First-principles data

Compound & Case & Method & Remark & Transition-state Bader charge of the reacting As atom [e] & Transition-state Bader charge of the reacting In atom [e] & Transition-state Bader charge of the reacting Al atom [e] & Transition-state Bader charge of the reacting C atom [e] \\
\hline
otherwise adsorbate-free InAs(110) surface & reaction Al(CH3)2* → AlCH3* + CH3* (decomposition of an adsorbed fragment; the group's CH3 moves to a surface In atom that is bonded to its site, and its Al atom bonds to a surface As atom that is two bonds from its site) at two bonded surface atoms (In-CH3 and As-Al(CH3)2), surface supercell of 1.57 nm² & r2SCAN+rVV10 & the surface rearranged as it relaxed & -1.23 & 0.85 & 2.17 & -0.43 \\